formula  system  theory  remark  core-level Si 2p3/2 binding energy (from the vacuum level of the adsorbate-free surface, calibrated to one measured line) [eV]  core-level Si 2p3/2 binding-energy shift (relative to the substrate's own line) [eV]
adsorbate-free Si(111) (2×2) surface with adatoms and rest atoms  Si atom (in Cl3Si; bonded to 3 Cl, and to Si of the surface) of reacted SiCl4 (split into Cl3Si (on Si) and Cl (on Si)), coverage 0.65 per nm²  PBEsol ΔSCF on r2SCAN+rVV10 geometries  its lab check passed, but had no case like this; the real surface's full reconstruction is left out; other products may be lower  107.11  2.89